Simulation summary

DFT (r2SCAN) gives MnPdCo6 [P-6m2] a calculated density of 9.075 g/cm3, a mean distance to the closest neighbouring atom of 2.493 Å, a length of lattice vector a of 5.089 Å, a lattice parameter c of 4.200 Å and an avg. distance from Co to its 12 NNs of 2.550 Å.
rSCAN gives RbCrSe2 [P-3m1] (remark: doubtful: it includes the strain energy of another functional's geometry) an enthalpy of formation of -1.05 eV/atom.
vdW-DF2 gives a (010) slab of AgH3NBr [P21/m] (5.9 Å thick layer) a computed minimum direct band gap of 2.379 eV.
hybrid DFT (HSE06) gives Nb9Mo7 [Pm-3m] a D(E) averaged from about 0.4 eV below to about 0.4 eV above EF of 0.635 states/eV per atom.
hybrid DFT (HSE06) predicts that Ba2CN2BrCl [P1] has a volume of 26.0 Å³/atom.
r²SCAN+rVV10 predicts that Hf2Sn [I4/mmm] has a computed band-gap energy of 0.00 eV.
HSEsol gives a (10-11) slab of Ta6NbCo6 [R-3m] (8.4 Å thick layer) a work function of 4.30 eV.
WC predicts that NaTl3Br4 [Cmmm] has a B0 of 21 GPa.
DFT (PBEsol) gives a (100) slab of La3Bi7 [Cmmm] (9.7 Å thick layer) a surface energy per unit area of 0.56 J/m2.
hybrid DFT (HSE06) predicts that a (110) thin film of HfZrCSi (≈12-Å-thick layer with the outermost Si substituted by Ge, indices in the ordered crystal's lattice basis) has a D(E) averaged from about 0.2 eV below to about 0.2 eV above EF of 0.159 states/eV per atom.
hybrid DFT (HSE06) gives a neutral W-on-Al antisite (next to 6 Al and 6 Ti) in Ti3WAl2C2 [P3m1] (32-atom cell, from the pure elements) (remark: doubtful: it includes the strain energy of another functional's geometry) a defect formation energy of 2.43 eV.
PET-OMAD-S (machine-learned potential) predicts that V4NiGa [Cmmm] has a volume of 12.5 Å³/atom.